Li2HgSiSSe3 (space group Cm, #8) was studied in TPSS, where its theoretical E_g^dir equals 1.643 eV.

Within HSEsol, CsH2N (space group P21/m, #11) is found to have a theoretical E_g^dir of 3.202 eV.

Within r2SCAN+D3(BJ), BaTl2Se4 (space group Cccm, #66) is found to have a theoretical E_g^dir of 1.531 eV.

Ba2SeH2 (space group I4/mmm, #139) was studied in LDA, where its theoretical E_g^dir equals 1.923 eV.

Within HSE06, Al4As2PSb (space group I-4) (on the lattice of Ga4As2PSb) is found to have a theoretical E_g^dir of 1.744 eV.

Within HSE06, CaZnGeSe4 (space group I-4) is found to have a theoretical E_g^dir of 2.879 eV.

Within HSE06, ordered LiSnBr0.5Cl2.5 (space group P1, #1) is found to have a theoretical E_g^dir of 4.570 eV.

PtTeCl2 (space group P21/m, #11) was studied in evGW@r2SCAN, where its theoretical E_g^dir equals 3.006 eV.

Within MGGAC, Sn4ZrS4Se6 (space group P3m1, #156) is found to have a theoretical E_g^dir of 1.735 eV.

Within AM05, α-GeTe (space group R3m) is found to have a theoretical E_g^dir of 0.551 eV.

Within PBEsol, SrAgPO4 (space group I-4) (on the lattice of CaAgPO4) is found to have a theoretical E_g^dir of 2.716 eV.

Within HSE06, BaSrMgMoO6 (space group F-43m, #216) (under 10 GPa pressure) is found to have a theoretical E_g^dir of 3.590 eV.

ordered Mg0.25Cd0.25Zn0.5O (space group Pmm2, #25) was studied in rVV10, where its theoretical E_g^dir equals 0.630 eV.

Within r2SCAN, YZn3P3 (space group P63/mmc, #194) is found to have a theoretical E_g^dir of 1.493 eV.

Within PBEsol, Li2TlPO4 (space group I-42m) (-1.5% uniaxial strain along [100], other dimensions held) is found to have a theoretical E_g^dir of 3.309 eV.

Within HSE06, Al2BP3 (space group I-4m2, #119) (sheared by +6.75% between the [001] and [110] axes) is found to have a theoretical E_g^dir of 1.783 eV.